DFT results

r²SCAN run on W2TiC2Si (Amm2) finished: D_calc = 10.54 g cm⁻³, ⟨d_NN⟩ = 2.246 Å, a-axis length = 2.849 Å, lattice constant b = 2.929 Å, c lattice constant = 17.66 Å, ⟨d_NN⟩ (Ti site, 2-fold coordination) = 2.146 Å
PBEsol run on Zr10AgAu (C2/m) finished: D_calc = 8.021 g cm⁻³, ⟨d_NN⟩ = 2.963 Å, a-axis length = 9.484 Å, lattice constant b = 7.409 Å, c lattice constant = 7.553 Å, β (conventional cell) = 108.3 deg
r²SCAN run on Y3ScGe4 (Cm) finished: D_calc = 5.715 g cm⁻³, ⟨d_NN⟩ = 2.785 Å, a-axis length = 8.458 Å, lattice constant b = 7.822 Å, c lattice constant = 5.698 Å, β (conventional cell) = 111.8 deg
r²SCAN run on Sr2CuZnO4 (P4/mmm) finished: D_calc = 4.823 g cm⁻³, ⟨d_NN⟩ = 2.004 Å, a-axis length = 3.776 Å, c lattice constant = 8.889 Å, ⟨d_NN⟩ (Sr site, 8-fold coordination) = 2.698 Å